Computed values

ordered Sn0.25Ge0.5Si0.25Se2 (space group P2), chlorine substitutional on selenium (ClSe) (next to 1 Si and 1 Sn), 1 out of 16 / r2SCAN / total spin moment per cell: 1 Bohr magnetons / maximum local spin moment: 0.214 Bohr magnetons
CuAlSSe (space group I2_12_12_1), phosphorus substitutional on sulfur (PS), 1 out of 8 / r2SCAN+D4 / total spin moment per cell: 1 Bohr magnetons / maximum local spin moment: 0.173 Bohr magnetons
MgCuVO4 (space group Cmcm), zirconium substitutional on vanadium (Zr_V), 1 out of 4 / PBEsol / total spin moment per cell: 1 Bohr magnetons / maximum local spin moment: 0.221 Bohr magnetons
SrNi4O8 (space group R-3m), Pt substituting for Ni (site 1 of 2), 1 in 8 / PBEsol+U / total spin moment per cell: 4 Bohr magnetons / maximum local spin moment: 1.733 Bohr magnetons
LaMnF5 (space group C2/c), iron substitutional on manganese (FeMn), 1 out of 4 / r2SCAN+rVV10 (remark: not the ground state) / total spin moment per cell: 19 Bohr magnetons / maximum local spin moment: 4.372 Bohr magnetons
SrCu7O12 (space group Im-3), Ni substituting for Cu (4-fold site), 1 in 14 / HISS / total spin moment per cell: 15 Bohr magnetons / maximum local spin moment: 1.078 Bohr magnetons
Cd2OS (space group P3m1), neutral vacancy on the cadmium sublattice (VCd) (next to 3 O and 1 S), 36-atom host supercell / AM05 (remark: doubtful) / total spin moment per cell: 0.486 Bohr magnetons / maximum local spin moment: 0.081 Bohr magnetons
NbVO5 (space group Pmn2_1), molybdenum substitutional on niobium (Mo_Nb), 25% Mo doping / r2SCAN / total spin moment per cell: 1 Bohr magnetons